When the Al_Hf–Hᵢ pair in ordered Hf₀.₅Zr₀.₅O₂ (Pc) (polar orthorhombic phase, Hf and Zr in alternate (001) planes, charge -1, spin 1/2, about C1 symmetry, nucleus: Zr with 7 O at 2.07 to 2.25 Å, 3.54 Å from the atom with the most spin) is calculated with DD-PBE0 on HSE06 geometries (remark: hardly checked against measurements for such a metal; this charge is never the stable one; the orbital term is left out, and may be large; the isotropic part lacks core polarization), the axial hyperfine parameter b of ⁹¹Zr (defined by A∥ = a + 2b) is 1.32 MHz.